Calculated properties

Compound, Case, Functional, Remark, ⁶⁹Ga A-tensor eigenvalue of least magnitude [MHz], Intermediate-magnitude principal value of the ⁶⁹Ga hyperfine tensor [MHz], ⁶⁹Ga principal hyperfine coupling constant (largest in magnitude) [MHz]
α-GaN, "point defect Rh_Ga, charge 0, spin 1, about C3v symmetry, nucleus: Ga with 4 N at 1.94 to 1.95 Å, 6.39 Å from the atom with the most spin, mean of 6 alike", DFT-HSE06, the isotropic part lacks core polarization, 2.20, 2.28, 3.01